First-principles data

Task: estimate the PBE0-D3(BJ)/SMD//B3LYP-D4 result for Si–N bond cleavage in the silicon nitride cluster model SiF3-NHSiH3 by HF with H3PO4 in aqueous solution (with 3 extra water molecules treated explicitly, 1 mol L⁻¹ preassembled etchant, via an associative pathway) (remark: this method missed its lab check; the change with temperature is unreliable; rough, as its top isn't a saddle; ωB97M-V's Si-N barriers are far below those from measured etch rates).
Answer: log10 of the pseudo-first-order Eyring rate constant per bond in s⁻¹ at 80 °C and 1 mol/L preassociated etchant 5.4 and log10 of the pseudo-first-order Eyring rate constant per bond in s⁻¹ at 160 °C and 1 mol/L preassociated etchant 6.1

Task: estimate the LAK on r²SCAN geometries result for GaN (P63mc) with S on 1.39% of the N sites (6.1×10²⁰ cm⁻³) (periodic array of neutral dopants, at the undoped r2SCAN lattice, no spin-orbit coupling) (remark: not checked against measurements).
Answer: number of free electrons donated by each dopant atom 1

Task: estimate the r²SCAN-D4//PBE0-D3(BJ) result for the gas-phase reaction RhCp(C2Me2)(CO) → RhCp(C2Me2) + CO (C2Me2: 2-butyne) (remark: not checked against measurements).
Answer: bond dissociation enthalpy, ΔH_298 149.0 kJ mol⁻¹

Q: What does r2SCAN meta-GGA give for O vacancy in the vicinity of the a-In3GaZn2O8/a-HfO2 interface (1.2 Å from interface 1 on the amorphous In3GaZn2O8 side) (remark: one site in one model; shallow levels aren't counted; the defect moves or rebonds away from this site; a lower structure may be missing)?
A: The thermodynamically stable charge state for all Fermi levels in the gap of amorphous In3GaZn2O8 is 2 e.